Computed values

| compound | space group | case | theory | remark | result |
|---|---|---|---|---|---|
| Re3P4 | C2/m | - | r2SCAN meta-GGA | - | lowest plasmon excitation energy 23.12 eV; energy width ΔE of the hyperbolic window 0.00 eV |
| monolayer BiOBr on Sc(0001) | - | - | r2SCAN+rVV10 with HSE06 band edges | this method failed a lab check: a barrier's change between two contacts, against spectra | electron barrier height -0.884 eV |
| Ca3Pt2Ge2 | Pbcm | - | r2SCAN meta-GGA | - | principal EFG component V_zz at the Pt site 41.1 ×10²¹ V/m²; η_Q(Pt) 0.37 |
| Hf3SiO8 | I-42m | Al on Hf's site, site 4d at 0 0.5 0.25, in the growth that favours it most | r2SCAN with HSE06 band edges | - | formation energy (charge 0, Fermi level at VBM) 1.97 eV; formation energy (charge -1, Fermi level at VBM) 2.93 eV |
| L21 Mn2TiAl | - | - | r2SCAN meta-GGA | - | elastic modulus c11 172 GPa; elastic modulus c12 65.6 GPa |
| V4FeRh | P4/mmm | - | r2SCAN with spin–orbit coupling | - | orbital moment of Fe for c-axis magnetisation 0.038 Bohr magnetons; orbital moment of Rh for c-axis magnetisation -0.015 Bohr magnetons; orbital moment of Fe for a-axis magnetisation 0.040 Bohr magnetons |
| Ca2RhIr3 | R-3m | 193Ir Mössbauer spectrum | r2SCAN meta-GGA | - | Ir Mössbauer ΔE_Q -2.35 mm/s; principal EFG component V_zz at the Ir site -14.9 ×10²¹ V/m²; η_Q(Ir) 0.41 |
| In0.125Al0.3125Ga0.5625N/InxAl1−xN (x = 0.375) heterojunction, coherently strained to (0001)-oriented ZnO | - | - | HSE06 with spin–orbit coupling | the electron barrier from the first layer into the second missed its lab check | E_c(In0.375Al0.625N) - E_c(In0.125Al0.3125Ga0.5625N) -0.390 eV; calculated band gap of In0.375Al0.625N 2.892 eV |